Computed values

| compound | space group | theory | remark | heat of formation [eV per atom] |
|---|---|---|---|---|
| PbFe | #191 | MS2 | doubtful: it includes the strain energy of another functional's geometry | 0.25 |